TlTaS3 (Pnma), temperature: 300; Boltzmann equation in r2SCAN+rVV10; r2SCAN BTE lattice thermal conductivity at 300 K, averaged over x, y and z: 1.47 W m-1 K-1; κ_lat along the lowest-conductivity axis (T = 300 K, BTE, r²SCAN): 0.55 W m-1 K-1; lattice thermal conductivity anisotropy ratio κ_max/κ_min at 300 K (BTE, r2SCAN): 5.87; mean relative phonon linewidth at 300 K (BTE, r2SCAN): 5.38 %; fraction of the phonon thermal conductivity carried by interband tunneling at 300 K (r2SCAN BTE): 14.82 %
trigonal As2MgZn2 (P-3m1), temperature: 300; Boltzmann equation in r2SCAN; r2SCAN BTE lattice thermal conductivity at 300 K, averaged over x, y and z: 2.43 W m-1 K-1; κ_lat along the lowest-conductivity axis (T = 300 K, BTE, r²SCAN): 1.80 W m-1 K-1; lattice thermal conductivity anisotropy ratio κ_max/κ_min at 300 K (BTE, r2SCAN): 1.53; mean relative phonon linewidth at 300 K (BTE, r2SCAN): 5.76 %; fraction of the phonon thermal conductivity carried by interband tunneling at 300 K (r2SCAN BTE): 11.69 %
cubic Be3MgSe4 (P-43m), temperature: 300; Boltzmann equation in r2SCAN; r2SCAN BTE lattice thermal conductivity at 300 K, averaged over x, y and z: 28.86 W m-1 K-1; minimum over directions of the r2SCAN lattice thermal conductivity (LTC) at 300 K: 28.9 W m-1 K-1; lattice thermal conductivity anisotropy ratio κ_max/κ_min at 300 K (BTE, r2SCAN): 1.00; mean relative phonon linewidth at 300 K (BTE, r2SCAN): 0.67 %; fraction of the phonon thermal conductivity carried by interband tunneling at 300 K (r2SCAN BTE): 0.70 %
NiAs-type magnesium sulfide (P63/mmc), temperature: 300, grain: 20; Boltzmann equation in r2SCAN+rVV10; r2SCAN BTE lattice thermal conductivity at 300 K, averaged over x, y and z: 10.31 W m-1 K-1; κ_lat along the lowest-conductivity axis (T = 300 K, BTE, r²SCAN): 9.78 W m-1 K-1; lattice thermal conductivity anisotropy ratio κ_max/κ_min at 300 K (BTE, r2SCAN): 1.16; mean relative phonon linewidth at 300 K (BTE, r2SCAN): 1.45 %; fraction of the phonon thermal conductivity carried by interband tunneling at 300 K (r2SCAN BTE): 2.44 %; average κ_lat (r2SCAN+vdW, 300 K, grain size 20 nm): 5.8 W m-1 K-1
rhombohedral Ca8Li2O9 (R-3m), temperature: 300, grain: 20; Boltzmann equation in r2SCAN; r2SCAN BTE lattice thermal conductivity at 300 K, averaged over x, y and z: 12.92 W m-1 K-1; κ_lat along the lowest-conductivity axis (T = 300 K, BTE, r²SCAN): 10.62 W m-1 K-1; lattice thermal conductivity anisotropy ratio κ_max/κ_min at 300 K (BTE, r2SCAN): 1.33; mean relative phonon linewidth at 300 K (BTE, r2SCAN): 1.98 %; fraction of the phonon thermal conductivity carried by interband tunneling at 300 K (r2SCAN BTE): 6.94 %; r2SCAN orientationally averaged lattice thermal conductivity κ_lat for 20 nm grains at 300 K: 6.2 W m-1 K-1
cubic Os4Sb12Th (Im-3), temperature: 300; Boltzmann equation in r2SCAN; r2SCAN BTE lattice thermal conductivity at 300 K, averaged over x, y and z: 0.87 W m-1 K-1; κ_lat along the lowest-conductivity axis (T = 300 K, BTE, r²SCAN): 0.87 W m-1 K-1; lattice thermal conductivity anisotropy ratio κ_max/κ_min at 300 K (BTE, r2SCAN): 1.00; mean phonon Γ/ω (r2SCAN, 300 K): 3.4 %; fraction of the phonon thermal conductivity carried by interband tunneling at 300 K (r2SCAN BTE): 24.25 %
HgCd3Se8 (R-3), temperature: 300; Boltzmann equation in r2SCAN+rVV10; r2SCAN BTE lattice thermal conductivity at 300 K, averaged over x, y and z: 0.83 W m-1 K-1; κ_lat along the lowest-conductivity axis (T = 300 K, BTE, r²SCAN): 0.80 W m-1 K-1; lattice thermal conductivity anisotropy ratio κ_max/κ_min at 300 K (BTE, r2SCAN): 1.09; mean relative phonon linewidth at 300 K (BTE, r2SCAN): 6.23 %; fraction of the phonon thermal conductivity carried by interband tunneling at 300 K (r2SCAN BTE): 30.18 %
tetragonal Co2SnTeZr2 (P-4m2), temperature: 300, grain: 50; Boltzmann equation in r2SCAN+rVV10; r2SCAN BTE lattice thermal conductivity at 300 K, averaged over x, y and z: 20.51 W m-1 K-1; κ_lat along the lowest-conductivity axis (T = 300 K, BTE, r²SCAN): 20.36 W m-1 K-1; lattice thermal conductivity anisotropy ratio κ_max/κ_min at 300 K (BTE, r2SCAN): 1.02; mean relative phonon linewidth at 300 K (BTE, r2SCAN): 0.48 %; fraction of the phonon thermal conductivity carried by interband tunneling at 300 K (r2SCAN BTE): 0.89 %; orientationally averaged lattice thermal conductivity κ_lat for 50 nm grains at 300 K from the Boltzmann transport equation with r2SCAN: 11.00 W m-1 K-1
orthorhombic In3S3Tl (Pnnm), temperature: 300; Boltzmann equation in r2SCAN+rVV10; r2SCAN BTE lattice thermal conductivity at 300 K, averaged over x, y and z: 1.12 W m-1 K-1; mean relative phonon linewidth at 300 K (BTE, r2SCAN): 2.70 %; fraction of the phonon thermal conductivity carried by interband tunneling at 300 K (r2SCAN BTE): 11.00 %
monoclinic AsHg2P3 (Pc), temperature: 300; Boltzmann equation in r2SCAN+rVV10; r2SCAN BTE lattice thermal conductivity at 300 K, averaged over x, y and z: 1.23 W m-1 K-1; κ_lat along the lowest-conductivity axis (T = 300 K, BTE, r²SCAN): 0.98 W m-1 K-1; lattice thermal conductivity anisotropy ratio κ_max/κ_min at 300 K (BTE, r2SCAN): 1.47; mean relative phonon linewidth at 300 K (BTE, r2SCAN): 2.71 %; fraction of the phonon thermal conductivity carried by interband tunneling at 300 K (r2SCAN BTE): 4.70 %
monoclinic CoGeNaO4 (P21/m), temperature: 300; Boltzmann equation in r2SCAN; r2SCAN BTE lattice thermal conductivity at 300 K, averaged over x, y and z: 14.38 W m-1 K-1; minimum over directions of the r2SCAN lattice thermal conductivity (LTC) at 300 K: 3.21 W m-1 K-1; maximum-to-minimum directional phonon thermal conductivity ratio at 300 K from the r²SCAN functional: 6.3; mean phonon Γ/ω (r2SCAN, 300 K): 1.1 %; fraction of the phonon thermal conductivity carried by interband tunneling at 300 K (r2SCAN BTE): 2.52 %
tetragonal AgAuSiTe4Zn (I-4), temperature: 300; Boltzmann equation in r2SCAN+rVV10; r2SCAN BTE lattice thermal conductivity at 300 K, averaged over x, y and z: 0.42 W m-1 K-1; κ_lat along the lowest-conductivity axis (T = 300 K, BTE, r²SCAN): 0.35 W m-1 K-1; lattice thermal conductivity anisotropy ratio κ_max/κ_min at 300 K (BTE, r2SCAN): 1.28; mean relative phonon linewidth at 300 K (BTE, r2SCAN): 7.28 %; fraction of the phonon thermal conductivity carried by interband tunneling at 300 K (r2SCAN BTE): 27.78 %